First-principles data

According to RPBE, the monoclinic Ir1 Mn3 Sc2 (20-1) surface (C2/m, monoclinic) has a DFT (RPBE) adsorption energy for H* of -0.63 eV, a DFT (RPBE) adsorption energy for S* of -2.594 eV and a difference in energy of adsorption (H minus S) at the GGA-RPBE level of 1.97 eV. At the RPBE level, the tetragonal Pu1 Ru2 Si2 (001) surface (I4/mmm, tetragonal) shows a DFT (RPBE) adsorption energy for H* of -0.12 eV. At the RPBE level, the (0001) surface of Nd2Hg7 (P-3m1) (remark: relaxed again to a volume 8% larger than its try's) shows a DFT (RPBE) adsorption energy for H* of 0.37 eV. According to RPBE, the monoclinic Au1 Cu1 S1 Se2 Si1 Te1 Zn1 (100) surface (P2<sub>1</sub>, monoclinic) has a DFT (RPBE) adsorption energy for H* of 0.96 eV. According to RPBE, the rhombohedral F6 Ir1 Ni1 (01-12) surface (R-3, rhombohedral) (remark: relaxed again to an a axis 6% longer than its try's) has a DFT (RPBE) adsorption energy for H* of 0.05 eV, a DFT (RPBE) adsorption energy for S* of 0.099 eV and a difference in energy of adsorption (H minus S) at the GGA-RPBE level of -0.04 eV. According to RPBE, hexagonal Al3 Hf4 (P6/mmm, hexagonal) has a DFT (RPBE) adsorption energy for H* of -0.85 eV. According to RPBE, the tetragonal Cr1 Cu1 Ni6 (112) surface (P4/mmm, tetragonal) has a DFT (RPBE) adsorption energy for H* of -0.49 eV, a ΔE_CH<sub>3</sub>* (RPBE) of 0.56 eV and a relative adsorption energy E<sub>ad</sub>(H) − E<sub>ad</sub>(CH<sub>3</sub>) at the RPBE level of -1.06 eV. At the RPBE level, the cubic Cu3 Ni1 (111) surface (Pm-3m, cubic) shows a DFT (RPBE) adsorption energy for H* of -0.32 eV, a ΔE_OH* (RPBE) of 0.35 eV and a relative adsorption energy E<sub>ad</sub>(H) − E<sub>ad</sub>(OH) at the RPBE level of -0.67 eV. At the RPBE level, the (10-10) surface of Zr5CuSb3 (P63/mcm) shows a DFT (RPBE) adsorption energy for H* of -0.94 eV. According to RPBE, the (111) surface of Mn3Ni12As (Im-3m) (slab: large) has a DFT (RPBE) adsorption energy for H* of -0.628 eV, a ΔE_CO* (RPBE) of -1.82 eV and a relative adsorption energy E<sub>ad</sub>(H) − E<sub>ad</sub>(CO) at the RPBE level of 1.19 eV. According to RPBE, the trigonal Ba1 O6 Ru2 (10-11) surface (P-31m, trigonal) has a DFT (RPBE) adsorption energy for H* of -0.589 eV. At the RPBE level, the (001) surface of Gd2GaSn (Amm2) shows a DFT (RPBE) adsorption energy for H* of -0.18 eV, a DFT (RPBE) adsorption energy for Cl* of -2.27 eV and a difference in energy of adsorption (H minus Cl) at the GGA-RPBE level of 2.10 eV. According to RPBE, the hexagonal In1 Mg2 N1 (0001) surface (P6<sub>3</sub>/mmc, hexagonal) has a DFT (RPBE) adsorption energy for H* of -0.34 eV. At the RPBE level, the spinel LiTi<sub>2</sub>O<sub>4</sub> (100) surface (Fd-3m, cubic) (slab: large) shows a DFT (RPBE) adsorption energy for H* of 0.07 eV. According to RPBE, the tetragonal Ca1 Mg8 Pd4 (100) surface (I4/mmm, tetragonal) has a DFT (RPBE) adsorption energy for H* of -0.40 eV. According to RPBE, the hexagonal Ga2 In1 Ni3 (0001) surface (P6/mmm, hexagonal) has a DFT (RPBE) adsorption energy for H* of -0.537 eV, a ΔE_CO* (RPBE) of -1.42 eV and a relative adsorption energy E<sub>ad</sub>(H) − E<sub>ad</sub>(CO) at the RPBE level of 0.88 eV.